DFT results

Crystal, Space group, System, Functional, Remark, ⁹Be Fermi contact parameter [MHz], Axial component b of the beryllium-9 hyperfine tensor (A∥ = A_iso + 2b) [MHz], ⁹Be nuclear quadrupolar coupling constant C_Q [MHz], Voronoi spin population of the atom [electrons]
gallium nitride GaN, -, "Be_Ga–V_N pair, charge +1, spin 1/2, about C3v symmetry, nucleus: Be with 3 N at 1.71 Å, part of the defect, 3.71 Å from the atom with the most spin", PBEsol on HSE06 geometries, this charge is never the stable one, -0.03, -0.29, 2.07, 0.032
4H-SiC, P6₃mc, "Be_Si–S_C pair, 4H polytype, charge +1, spin 1/2, on the hexagonal site of Si and the quasi-cubic site of C, about C1 symmetry, nucleus: Be with 2 C at 1.77 Å and 1 S at 2.09 Å, part of the defect, 2.08 Å from the atom with the most spin", DD-PBE0 on HSE06 geometries, -, 2.37, -1.74, -1.61, 0.059